At the HISS level, tetragonal CaY$_2$Zn$_2$(101) surface in #127 (11.8 Å thin film) (remark: doubtful: it includes the strain energy of another functional's geometry) shows a surface energy σ of 0.99 J/m2.